* tetragonal TiCrCN [P4mm], (110) surface, 10.4-Å-thick slab: HSEsol density of states within about 0.2 eV of the Fermi energy 0.159 states/eV per atom, spin polarization near the Fermi level 19.87 %, max. atomic spin moment ms 2.560 Bohr magnetons
* orthorhombic intermetallic CaNb2Pt2 [Fmmm]: PBEsol crystal density 10.10 g/cm^3, average nearest-neighbor distance 2.725 Å, mean Pt–neighbor distance (5 nearest neighbors) 2.637 Å